carbon (space group No. 227), Ni substitutional (Ni<sub>C</sub>), charge -2, spin 1, about C3v symmetry, nucleus: C with 3 C at 1.48 to 1.50 Å and 1 Ni at 1.78 Å, 1.78 Å from the atom with the most spin, mean of 3 alike; hybrid DFT (HSE06); A(¹³C) principal value (smallest in magnitude): 1.84 MHz; intermediate-magnitude principal value of the ¹³C hyperfine tensor: 2.56 MHz; A(¹³C) principal value (largest in magnitude): 32.5 MHz; core contribution to A<sub>iso</sub>(¹³C): -11.0 MHz
4H-silicon carbide, S–B complex (S<sub>C</sub>–B<sub>C</sub>), 4H polytype, charge 0, spin 1/2, on the hexagonal site of C and the quasi-cubic site of C, about C1 symmetry, nucleus: C with 4 Si at 1.88 to 1.89 Å, 3.56 Å from the atom with the most spin; hybrid DFT (HSE06) (remark: probably depends on the cell's size); A(¹³C) principal value (smallest in magnitude): 27.4 MHz; intermediate-magnitude principal value of the ¹³C hyperfine tensor: 27.6 MHz; A(¹³C) principal value (largest in magnitude): 28.0 MHz; core contribution to A<sub>iso</sub>(¹³C): 0.89 MHz